DFT results

HSE06 on r²SCAN geometries gives a Ga atom (neighbours O at 1.79, 1.85 and 1.88 Å; H at 1.58 Å; nearest metal Zn at 2.93 Å; 1.58 Å from the defect) at an O vacancy holding one H (charge -1; as H on metal; the missing O was bonded to 2 In and 2 Ga; nearest metals Ga at 2.1 Å, In at 2.4 Å, Ga at 2.4 Å, In at 2.8 Å and In at 3.2 Å) in amorphous InGaZnO4 generated with a cooling rate of 270 K/ps (remark: such values missed their lab check; a learned potential made the glass; it may ionize in a larger cell; metals trap two of the electrons, and in HSE06 such forms are almost never as stable as charge +1; includes a lasting rearrangement of the glass; the sign means little, as η is near 1) a quadrupole coupling C_Q of ⁷¹Ga of 24.0 MHz and a field-gradient asymmetry η of 1.